Compound, Functional, Remark, Inverse interface capacitance with relaxed ions [m²/F], Added equivalent oxide thickness with relaxed ions [Å]
tetragonal LaOCl(001)/β-Mo2N(001) interface, r2SCAN+rVV10, an idealized interface; this method failed its lab check, -1.3, -0.4
monoclinic HfZrO4(10-2)/hexagonal WN(0001) interface, r2SCAN+rVV10, an idealized interface; this method failed its lab check, -0.1, 0.0
Pm-3m BaZrO3(100) on P63/mmc Ru(10-10), r2SCAN+rVV10, it rests on a soft mode; an idealized interface; this method failed its lab check, 0.7, 0.2